DFT results

1. Pd₂AuZn₃ (space group P4/mmm, no. 123): r2SCAN mean Bader atomic volume of palladium 16.8 Å³, mean Bader atomic volume of gold 19.5 Å³, mean Bader atomic volume of zinc 11.3 Å³
2. TlGaP4O12 (space group C2/m): r2SCAN mean Bader atomic volume of thallium 29.6 Å³, mean Bader atomic volume of gallium 6.6 Å³, mean Bader atomic volume of phosphorus 2.9 Å³, mean Bader atomic volume of oxygen 16.1 Å³
3. PtAg2Au6 (space group C2/m): r2SCAN mean Bader atomic volume of platinum 18.1 Å³, mean Bader atomic volume of silver 15.2 Å³, mean Bader atomic volume of gold 17.9 Å³
4. Sc₂Pt₄AlSi₃ (space group P4̄m2, no. 115): r2SCAN mean Bader atomic volume of scandium 11.4 Å³, mean Bader atomic volume of platinum 24.8 Å³, mean Bader atomic volume of aluminum 5.4 Å³, mean Bader atomic volume of silicon 12.1 Å³
5. Hf₂Zn₃ (space group Cmcm, no. 63): r2SCAN mean Bader atomic volume of hafnium 16.6 Å³, mean Bader atomic volume of zinc 17.6 Å³
6. Y₄Ru₃Au (space group P4/mmm, no. 123): r2SCAN mean Bader atomic volume of yttrium 14.6 Å³, mean Bader atomic volume of ruthenium 25.5 Å³, mean Bader atomic volume of gold 28.0 Å³
7. Tl₄PaU₃S₁₂ (space group Im3̄m, no. 229): r2SCAN+rVV10 mean Bader atomic volume of thallium 32.3 Å³, mean Bader atomic volume of protactinium 18.2 Å³, mean Bader atomic volume of uranium 18.0 Å³, mean Bader atomic volume of sulfur 29.5 Å³
8. Ti2FeIr2CuAl2 (space group P-4m2): r2SCAN mean Bader atomic volume of titanium 9.0 Å³, mean Bader atomic volume of iron 14.1 Å³, mean Bader atomic volume of iridium 25.8 Å³, mean Bader atomic volume of copper 14.0 Å³, mean Bader atomic volume of aluminum 5.9 Å³